optB88-vdW//rev-vdW-DF2 run on the reaction Rh(CH2CHCHCH2)(Cp)* → Rh(CH2CHCHCH)(Cp)* + H* on Rh(111) precovered with 5.7 NH per nm², 1.57 nm² cell (remark: the same calculation in rev-vdW-DF2 missed its lab check on clean surfaces' barriers) finished: energy of the transition state relative to the gas-phase reactant = -0.10 eV